Computed values

formula & symmetry & case & functional & result \\
\hline
Li$_2$ZnO$_2$ & Pna2$_1$ & - & DFT-HSE06 & computed band gap E$_g$ 3.92 eV \\
SrGeTeO$_6$ & P312 & - & DFT-r2SCAN & net spin moment 0.00 Bohr magnetons per atom \\
IrPSe & P2$_1$3 & start: r²SCAN & G0W0@r2SCAN & minimum over k of E$_c$(k) − E$_v$(k) in r2SCAN-based G0W0 2.72 eV; energy of the minimum direct gap above E$_g$ in r²SCAN-based G₀W₀ 0.64 eV \\
ScHI & R$\bar{3}$m & - & vdW-DF3-opt2 & ρ 4.85 g/cm^3; decomposition energy (negative if stable) -7 meV per atom; DOS at the Fermi level 0.16 per eV per atom \\
MnCoSi & P4/nmm & transition: Néel & r2SCAN linear response & linear-response Curie–Weiss temperature Θ$_{CW}$ 346 K; linear-response magnon bandwidth W 750 meV \\
Na$_2$BaF$_4$ & Pnma & - & DFT-r2SCAN & computed E$_g$^dir 7.20 eV \\
LaZn5 & P6/mmm & - & DFT-PBE & shear modulus G 34.9 GPa; modulus of elasticity 90 GPa \\
CoFe2TcO6 & Pna21 & - & r2SCAN+U & net spin moment 0.40 Bohr magnetons per atom \\